First-principles data

Calculations on Ti2Rh (I4/mmm, #139) with HSE06 (remark: doubtful: it includes the strain energy of another functional's geometry) yield a formation energy from the elements of -0.77 eV/atom.